{"compound": "low-density a-InGaZnO₄ model with ρ = 5.53 g·cm⁻³", "system": "In atom (neighbours O at 2.08, 2.11, 2.17, 2.17, 2.29 and 2.59 Å; nearest metal In at 3.18 Å; 5.01 Å from the defect) at an O vacancy (charge +1; the missing O was bonded to 4 In; nearest metals In at 2.2 Å, In at 2.3 Å, In at 2.5 Å, In at 2.5 Å and Ga at 3.5 Å)", "method": "HSE06 on r2SCAN geometries", "remark": "a learned potential made the glass; this form is never the stable one in HSE06", "s-projected atomic spin population (PAW sphere) [electrons]": 0.003, "α minus β p-electron population in the atom's PAW sphere [electrons]": 0.002, "d spin density integrated over the atom's PAW sphere [electrons]": 0.001}
{"compound": "a-InGaZnO (In:Ga:Zn = 5:1:6)", "system": "In atom (neighbours O at 2.08, 2.13, 2.15, 2.15, 2.26 and 2.37 Å; nearest metal Zn at 3.03 Å; 3.13 Å from the defect) at interstitial H (charge 0; as H on metal; nearest metals Zn at 1.7 Å, In at 2.5 Å, Zn at 3.1 Å, In at 3.1 Å and In at 3.3 Å)", "method": "LAK on r2SCAN geometries", "remark": "a learned potential made the glass; the structure isn't a minimum in HSE06; this form is never the stable one in HSE06", "s-projected atomic spin population (PAW sphere) [electrons]": -0.002, "α minus β p-electron population in the atom's PAW sphere [electrons]": -0.003, "d spin density integrated over the atom's PAW sphere [electrons]": 0.000}
{"compound": "a-InGaZnO (In:Ga:Zn = 2:1:2)", "system": "In atom (neighbours O at 2.06, 2.09, 2.09, 2.11 and 2.17 Å; nearest metal Ga at 2.99 Å; 3.77 Å from the defect) at interstitial H (charge 0; as H on metal; nearest metals Zn at 1.7 Å, Zn at 1.8 Å, In at 2.9 Å, In at 3.3 Å and In at 3.5 Å)", "method": "LAK on r2SCAN geometries", "remark": "a learned potential made the glass; the structure isn't a minimum in HSE06; this form is never the stable one in HSE06", "s-projected atomic spin population (PAW sphere) [electrons]": -0.003, "α minus β p-electron population in the atom's PAW sphere [electrons]": -0.001, "d spin density integrated over the atom's PAW sphere [electrons]": 0.003}
{"compound": "amorphous Ga-Zn mixed oxide with a molar Ga-to-Zn ratio of 5:1", "system": "Ga atom (neighbours O at 1.87, 1.94, 2.02 and 2.04 Å; H at 1.68 Å; nearest metal Ga at 3.02 Å; 1.68 Å from the defect) at an O vacancy holding one H (charge 0; as H on metal; the missing O was bonded to 3 Ga; nearest metals Ga at 1.5 Å, Ga at 1.8 Å, Ga at 2.1 Å, Ga at 3.2 Å and Ga at 3.7 Å)", "method": "LAK on r2SCAN geometries", "remark": "a learned potential made the glass; this form is never the stable one in HSE06", "s-projected atomic spin population (PAW sphere) [electrons]": 0.022, "α minus β p-electron population in the atom's PAW sphere [electrons]": 0.034, "d spin density integrated over the atom's PAW sphere [electrons]": 0.007}
{"compound": "amorphous In-Ga mixed oxide with a molar In-to-Ga ratio of 1:1", "system": "O atom (neighbours Ga at 1.92 Å (which has 4 O), Ga at 1.97 Å (4 O), In at 2.26 Å (4 O); 2.54 Å from the defect) at an O vacancy (charge +1; the missing O was bonded to 3 In and 1 Ga; nearest metals In at 1.9 Å, In at 2.1 Å, Ga at 2.4 Å, In at 2.6 Å and In at 3.8 Å)", "method": "HSE06 on r2SCAN geometries", "remark": "a learned potential made the glass; this form is never the stable one in HSE06", "s-projected atomic spin population (PAW sphere) [electrons]": 0.006, "α minus β p-electron population in the atom's PAW sphere [electrons]": 0.052}
{"compound": "a-InGaZnO (In:Ga:Zn = 1:1:2)", "system": "O atom (neighbours Ga at 1.79 Å (which has 3 O), Zn at 1.96 Å (4 O), Zn at 2.00 Å (4 O); 2.65 Å from the defect) at an O vacancy (charge +1; the missing O was bonded to 2 Ga and 1 Zn; nearest metals Ga at 1.6 Å, Ga at 2.0 Å, Zn at 2.3 Å, Zn at 3.5 Å and Ga at 3.6 Å)", "method": "DFT-r2SCAN", "remark": "a learned potential made the glass; this form is never the stable one in HSE06", "s-projected atomic spin population (PAW sphere) [electrons]": 0.004, "α minus β p-electron population in the atom's PAW sphere [electrons]": 0.069}
{"compound": "amorphous Ga2O3", "system": "Ga atom (neighbours O at 1.82, 1.85, 1.88 and 1.88 Å; nearest metal Ga at 2.87 Å; 4.81 Å from the defect) at interstitial H (charge 0; as a hydroxyl; nearest metals Ga at 2.1 Å, Ga at 2.4 Å, Ga at 2.6 Å, Ga at 2.9 Å and Ga at 3.4 Å)", "method": "LAK on r2SCAN geometries", "remark": "a learned potential made the glass; this form is never the stable one in HSE06", "s-projected atomic spin population (PAW sphere) [electrons]": 0.002, "α minus β p-electron population in the atom's PAW sphere [electrons]": 0.003, "d spin density integrated over the atom's PAW sphere [electrons]": 0.002}
{"compound": "amorphous In-Ga-Zn oxide (In:Ga:Zn = 4:1:1)", "system": "O atom (neighbours Zn at 1.94 Å (which has 4 O), Zn at 1.95 Å (4 O), In at 2.10 Å (5 O), In at 2.38 Å (6 O); 2.38 Å from the defect) at interstitial H (charge 0; as H on metal; nearest metals Zn at 2.0 Å, In at 2.2 Å, Zn at 2.6 Å, In at 2.8 Å and In at 3.1 Å)", "method": "LAK on r2SCAN geometries", "remark": "a learned potential made the glass; the structure isn't a minimum in HSE06; this form is never the stable one in HSE06", "s-projected atomic spin population (PAW sphere) [electrons]": 0.003, "α minus β p-electron population in the atom's PAW sphere [electrons]": 0.105}